Simulation summary

ZrGeTe (P4/nmm), +1.2% uniaxial strain along [001] by PBE+D3(BJ) → energy difference ΔE with respect to the unstrained lattice 0.446 meV/atom, uniaxial normal stress (compression negative) 0.680 GPa
Ni₄FeRu₃ (R3̄m, rhombohedral) by GGA-PBEsol → total magnetic moment per atom 0.57 μ_B/atom
CoNiCu₂ (Pmm2, orthorhombic) by EAM (force field) (remark: without LO-TO splitting) → ω_max(Γ) 302 1/cm
YSc3AlInN6 (Pmm2), +1.6% uniaxial strain along [100] by GGA-PBEsol → orientationally averaged effective hole mass (harmonic average) 0.459 m_0, energy difference ΔE with respect to the unstrained lattice 3.161 meV/atom, uniaxial normal stress (compression negative) 5.538 GPa